First-principles data

1. dried amorphous SiO2, with strained, exposed Si and 1.4 free OH per nm², C atom (bonded to H and 2 C; C-C 1.37 to 1.44 Å) of intact adsorbed pyrrole, coverage 0.69 per nm²: r2SCAN on r2SCAN+rVV10 geometries (remark: one small patch, and a learned potential made the glass; the surface is metastable, as it has a lower form) ground-state partial charge on C from Bader analysis -0.12 e
2. bare (111)-oriented copper surface, C atom (in CO; bonded to O, and to 3 Cu of the surface) of reacted COS (split into CO (on Cu) and S (on Cu)), adsorbate coverage of 1.14 per nm²: r2SCAN on r2SCAN+rVV10 geometries (remark: other products may be lower) ground-state partial charge on C from Bader analysis 0.74 e, Bader charge on C in the core-hole state, including the charge of the hole 0.05 e, extra electrons in the adsorbate's Bader volumes with the core hole relative to the ground state (overestimate of charge transfer) 1.17